## Ca/Si co-doped zinc-blende Al<sub>0.67</sub>Sc<sub>0.33</sub>N (4.17% Ca and 4.17% Si, as fractions of cation sites), stress-free, Al<sub>28</sub>Sc<sub>16</sub>Si<sub>2</sub>Ca<sub>2</sub>N<sub>48</sub> SQS supercell, one configuration
DFT-LDA results
remark: not checked against measurements
energy relative to the wurtzite phase: 99.9 meV per formula unit

## CH<sub>2</sub>C(C)CH(ads) → CH<sub>2</sub>CC(ads) + CH(ads) on ε-TaN(10-11) (N termination)
harmonic transition-state theory on RPBE//rev-vdW-DF2 results
log10 of the forward rate constant in s⁻¹ (200 °C): -1.2
log10 of the forward rate constant in s⁻¹ (300 °C): 1.4
log10 of the forward rate constant in s⁻¹ (400 °C): 3.2
log10 of the backward rate constant in s⁻¹ (300 °C, per site at unit coverages): -13.3

## clean, 2×1-reconstructed three-layer Ge film on Si(001), reaction BH3(g) → BH2* + H* (dissociative adsorption) at the two atoms of one dimer (bare Ge and bare Ge), cell cross-section 2.36 nm² parallel to the surface
transition-state theory on rev-vdW-DF2//r2SCAN+rVV10 results
remark: r2SCAN+rVV10 missed its lab check on barriers
log10 of the rate constant of crossing the barrier in s⁻¹ (from the adsorbed state, 400 °C): 11.8
log10 of the rate constant of crossing the barrier in s⁻¹ (from the adsorbed state, 600 °C): 12.1
log10 of the rate constant of crossing the barrier in s⁻¹ (from the adsorbed state, 800 °C): 12.3
log10 of the rate constant of crossing the barrier in s⁻¹ (from the adsorbed state, 1000 °C): 12.5

## tungsten (W) [Im-3m, #229], freestanding NW (wire axis ∥ [100], D = 1.01 nm), 16 atoms/cell, 300 K, I ∥ wire axis
RPBE on rescaled r2SCAN geometries results
remark: not checked against measurements
ballistic conductance: 13.8 G₀
ballistic conductance per cross-sectional area: 1.31 ×10¹⁵ S/m²
ratio to the bulk's ballistic conductance per area: 1.45
ratio to the bulk's conductivity (at the same constant relaxation time): 0.965

## removal of a neutral CO fragment from Mn(CO)<sub>2</sub>⁺ in vacuum to leave Mn(CO)⁺
ωB97M-V//ωB97X-D3(BJ) results
remark: not checked against measurements; unsure, as CCSD(T) disagrees
dissociation energy at 0 K: 0.98 eV

## anatase TiO2 with 2 Ga for Ti and 1 Mo for Ti in 16 formula units, lowest arrangement found, stress-free, space group P-4m2, the ideal anatase cell's axes a ≤ b, single domain at 0 K and fixed strain
r2SCAN+rVV10 with PBEsol's Born charges and ε∞ results
remark: this method missed its lab check
mean static permittivity: 39.7
static permittivity along a: 47.4
static permittivity along b: 47.4
static permittivity along c: 24.4

## diamond cubic silicon [Fd-3m, #227], tin at a substitutional site (Sn<sub>Si</sub>), charge 0, atom: Si with 3 Si at 2.34 Å and 1 Sn at 2.53 Å, 2.5 Å from the defect
PBEsol ΔSCF on r2SCAN geometries results
remark: such values missed their lab check; one k-point can split like atoms by about 0.3 eV; the frozen core may make Si's shifts 10 to 20% too large
core-level Si 2p binding-energy shift (relative to the perfect crystal): -0.13 eV

## surface reaction CH<sub>2</sub>C(C)C(C)CHCHC_ads → CH<sub>2</sub>C(C)CCHCHC_ads + C<sub>ads</sub> over Ru(0001)
harmonic transition-state theory on RPBE//rev-vdW-DF2 results
log10 of the forward rate constant in s⁻¹ (200 °C): -1.7
log10 of the forward rate constant in s⁻¹ (300 °C): 0.9
log10 of the forward rate constant in s⁻¹ (400 °C): 2.7
log10 of the backward rate constant in s⁻¹ (300 °C, per site at unit coverages): 4.3

## hydroxylated α-Al2O3(1-102), with 4.1 terminal OH and 4.1 bridging OH per nm², reaction O-H* + SiMe3(NMe2) → O-SiMe3* + HNMe2 (first ligand exchange), cell cross-section 1.22 nm² parallel to the surface
ωB97M-V//r2SCAN+rVV10 results
remark: not checked against measurements; other bonds change too
adsorption energy before reaction (negative if bound): -0.83 eV
reaction energy (from the separated reactants to the separated products): -1.05 eV
reaction energy (from the separated reactants to the adsorbed products, before desorption): -1.66 eV
desorption energy of the gaseous product: 0.60 eV

## monoclinic Hf<sub>0.5</sub>Zr<sub>0.5</sub>O<sub>2</sub>, space group P21/c, doped with dysprosium (12.5% of cation sites) and containing 3.12% compensating oxygen vacancies, stress-free, Hf<sub>14</sub>Zr<sub>14</sub>Dy<sub>4</sub>O<sub>62</sub> SQS supercell, one configuration
GGA-PBEsol results
remark: not checked against measurements
shortest edge of the pseudocubic cell: 5.161 Å
middle edge of the pseudocubic cell: 5.213 Å
longest edge of the pseudocubic cell: 5.312 Å

## amorphous In-Ga-Zn oxide (In:Ga:Zn = 2:1:2), O atom (bonded to 1 In, 1 Ga and 1 Zn; 3.60 Å from the defect) at an O vacancy holding one H (charge -1; as H on metal; the missing O was bonded to 1 In, 1 Ga and 2 Zn; nearest metals Ga at 1.5 Å, In at 1.9 Å, Zn at 2.2 Å, In at 3.0 Å and In at 3.6 Å)
r²SCAN results
remark: not checked against measurements; a learned potential made the glass; metals trap two of the electrons, and in HSE06 such forms are almost never as stable as charge +1; without the cell's charged background, about 0.2 eV higher per unit of positive charge; with the core hole its sign may differ
initial-state O 1s binding-energy shift (relative to its element's mean in the defect-free film): -0.10 eV
initial-state O 1s binding-energy shift (relative to the same atom without the defect): -0.07 eV

## fcc Rh Σ3(112)[1-10] symmetrical tilt grain boundary with O solute, 0.71 nm² per solute atom
r²SCAN results
remark: not checked against measurements
free-surface segregation energy from an interstitial site in bulk Rh (negative if bound) (solute left where the cleavage finds it): -3.05 eV

## titanium diboride (TiB<sub>2</sub>) [P6/mmm, #191], silver diffusing interstitially
PBEsol on r2SCAN geometries results
remark: not checked against measurements
migration barrier (within the (001) plane): 2.06 eV
migration barrier (in all three dimensions): 2.62 eV
energy of the true interstitial above the lowest form, where it takes a host atom's site: 1.58 eV
migration barrier as a true interstitial, never resting on a host atom's site: 0.48 eV

## non-crystalline In–Ga–Zn oxide with [In]:[Ga]:[Zn] = 2:3:1, O atom (bonded to 1 In and 2 Ga at 1.82 to 2.14 Å), quenched structure 2, no defects
r²SCAN results
remark: such values missed their lab check; a learned potential made the glass
quadrupole coupling C_Q of ¹⁷O: 3.29 MHz
field-gradient asymmetry η: 0.46

## added Mo atom in a-SiOCN (11% H), q = +1 e, Fermi level in mid-gap, arithmetic mean over the global-minimum sites of the cells
r²SCAN results
remark: not checked against measurements; the glass is a bond-switching model
solution energy (against bulk Mo): 3.91 eV
solution energy (against a free Mo atom): -1.71 eV

## the reaction NH2* + NH* → NH3* + N* on N/Ti-terminated TiN(100)
rev-vdW-DF2 results
remark: not checked against measurements
reaction energy (each species adsorbed separately): 0.68 eV

## free-standing (100) slab of monoclinic (P21/c) HfO<sub>2</sub> with 6 cation layers, surface loading of 4 H<sub>2</sub>O for every 27 Å² of each face
r2SCAN+rVV10 results
remark: not checked against measurements
change from the bulk in the spacing between cation layers 1 and 2 (counted from the surface, mean of both faces): 0.2 %
change from the bulk in the spacing between cation layers 2 and 3 (counted from the surface, mean of both faces): 0.0 %
change from the bulk in the spacing between cation layers 3 and 4 (counted from the surface, mean of both faces): 0.1 %

## amorphous Si3N4 with 4.3 NH2 and 4.3 NH per nm², carrying the product of Mo(CO)6 → Mo(CO)5* + CO, H2 adsorbed, cell footprint 1.16 nm²
transition-state theory on ωB97M-V//r2SCAN+rVV10 results
remark: not checked against measurements; one patch of a glass that a learned potential made; the slab has a lower form
Arrhenius activation energy of molecular desorption (250 °C): 0.03 eV
log10 of the rate constant of molecular desorption in s⁻¹ (150 °C): 12.5
log10 of the rate constant of molecular desorption in s⁻¹ (250 °C): 12.6
log10 of the rate constant of molecular desorption in s⁻¹ (350 °C): 12.6
log10 of the rate constant of molecular desorption in s⁻¹ (450 °C): 12.6

## the reaction Pt(MeCp)(CH3)3(g) + SiH2I2(g) → PtSi(s) + cyclo[C(CH2)CHCHCHCH](g) + 3/2 C2H4(g) + 2 H2(g) + 2 HI(g)
ωB97M(2) with measured sublimation enthalpies and rev-vdW-DF2's formation energy of the solid results
remark: the same calculation in ωB97M-V missed its lab check
reaction enthalpy at 298 K: 1.24 eV

## Mo(NH<sub>2</sub>)I<sub>2</sub> adsorbate on the mixed molybdenum/nitrogen termination of beta-Mo<sub>2</sub>N(001)
RPBE//rev-vdW-DF2 results
remark: the same calculation in rev-vdW-DF2 missed its lab check; the program warned about an electronic state
formation energy (against Mo(s), HI(g), NH3(g) and H2(g)): -2.73 eV

## Si<sub>40</sub>O<sub>40</sub>N<sub>18</sub>C<sub>10</sub>H<sub>14</sub> model of amorphous SiOCN with 11 at.% hydrogen, one HF molecule, one amorphous cell, at the diffusion path's bottleneck, nearest atom 2.16 Å from its center in the gas-free matrix, minimum penetrant–matrix distance H–N 2.16 Å
rev-vdW-DF2 on r2SCAN+rVV10 geometries results
remark: not checked against measurements; the glass is a bond-switching model; for the intact gas, which may also react with the glass; the gas only turns or shifts at the saddle
barrier to permeation (highest point of the easiest path through the glass, relative to the free gas): 0.12 eV
barrier to diffusion (highest point of the easiest path through the glass, relative to the lowest site): 0.84 eV

## wurtzite CoO(0001) with 5.7 bridging OH per nm² (a model of cobalt's native oxide), MoCl5 adsorbed on a full inhibitor layer of aniline (bound by aniline + OH* → C6H6N* + H2O; 3.6 per nm²), 1.40 nm² cell
optB88-vdW//r2SCAN+rVV10 results
remark: not checked against measurements; includes a rearrangement of the surface; it binds more strongly between the inhibitors; the adsorbed precursor is ionized, so this holds only at about one per cell; this method nearly closes the oxide's gap
molecular adsorption energy (negative if bound): -1.82 eV

## indium gallium zinc oxide (ZnInGaO<sub>4</sub>) [R3m, #160], cerium-for-zinc substitution (Ce<sub>Zn</sub>)
r²SCAN results
remark: this charge state isn't settled
distance from the Ce atom to its nearest neighbour, O (charge +1): 2.16 Å
displacement of the Ce atom from the lattice site (charge +1): 0.07 Å

## Si solute at the Cu Σ5(310)[001] STGB (fcc), substitutional at Cu site, 1.24 solute atoms/nm²
LAK + Landauer transport results
remark: the same calculation in r2SCAN missed its lab check on pure metals' clean boundaries; may not be converged
specific resistance added to the clean boundary's: 0.043 fΩ m²
specific resistance: 0.200 fΩ m²
mean electron reflection probability: 18.6 %
Landauer conductance per area: 0.9300 ×10¹⁵ S/m²